* aqueous cleavage of the Ge-H bond of GeH(GeH3)2-H (a cluster model of germanium) by water (helped by HF), 3 more waters included explicitly, 1 mol dm⁻³ etchant, proceeds directly with no adduct: PBE0-D3(BJ)/SMD//B3LYP-D4 (remark: this method missed its lab check; the change with temperature is unreliable; ωB97M-V's barriers for Ge and SiGe are far above those from measured etch rates) per-bond log10 TST rate (rate in s⁻¹) for 1 M etchant at T = 80 °C -11.1
* initially bare Ge(100), with buckled dimers (p(2×2)), after adsorbing 6.3 HBr per nm², removal of one surface atom as GeBr4(g), 1.28 nm² cell: RPBE//r2SCAN+rVV10 (remark: not checked against measurements; a rebuilt layer, which a real surface needn't reach; an upper bound) energy required for removal at the least strongly held site found, any ligands being taken from the surface 1.95 eV
* otherwise H-covered AlN(0001), reaction Al(CH3)3(g) + NH2* → NH(Al(CH3)2)* + CH4(g) (exchange with a surface group; the two bonds swap partners) at a surface Al atom, H on three top atoms in four, a neighbouring Al bears H, 1.00 nm² cell: ωB97M-V//r2SCAN+rVV10 (remark: not checked against measurements; the surface rearranged as it relaxed) reaction energy after desorption of the gaseous product, relative to the separated reactants -1.68 eV
* Cl-for-Al substitution at the CSL interface of Al3Sc(111) and N-terminated TiN(111), area per solute 0.87 nm², supercell with 1:4 surface cells, rotation angle 0°, in-plane strains in TiN of -3.4% and -3.4%: RPBE (remark: not checked against measurements; an idealized interface, with no sites tried inside the TiN) minimum segregation energy over all sites, relative to a substitutional site in bulk Al3Sc (negative if bound) -0.67 eV
* *SiHCl3 → *SiHCl2 + *Cl over Rh(211): rev-vdW-DF2 (remark: not checked against measurements) reaction energy at infinite separation of the adsorbed species -1.92 eV
* wurtzite CdSe (space group P63mc), Cu on Cd's site: r2SCAN+rVV10 with HSE06 band edges + a polaron self-interaction correction (remark: such peaks were too low in GaN; this method missed its lab check on levels) luminescence band maximum for radiative capture of an electron by the defect with charge 0 0.39 eV
* amorphous-phase InGaZnO4, Ga atom (bonded to 4 O; 3.37 Å from the defect) (the lower in shift of 2 such) at interstitial H (charge -1; as a hydroxyl; nearest metals Ga at 2.5 Å, Ga at 2.5 Å, Zn at 2.6 Å, Zn at 3.0 Å and In at 3.3 Å): r2SCAN (remark: not checked against measurements; a learned potential made the glass; it may ionize in a larger cell; metals trap two of the electrons, and in HSE06 such forms are almost never as stable as charge +1; includes a lasting rearrangement of the glass; without the cell's charged background, about 0.2 eV higher per unit of positive charge; with the core hole its sign may differ) Ga 1s XPS binding energy shift (initial-state approximation) referenced to the mean of all Ga sites in the defect-free film -0.35 eV, initial-state chemical shift of the Ga 1s XPS binding energy from the same atom's defect-free value -0.41 eV
* HBr on W(110) with one threefold-hollow O per two surface W atoms in a (2×1) arrangement, not dissociated, surface concentration 0.88E14 cm-2: rev-vdW-DF2 (remark: not checked against measurements; at best metastable, as a reacted form is lower in r2SCAN+rVV10) adsorbate binding energy Eb (more negative = stronger binding) -0.33 eV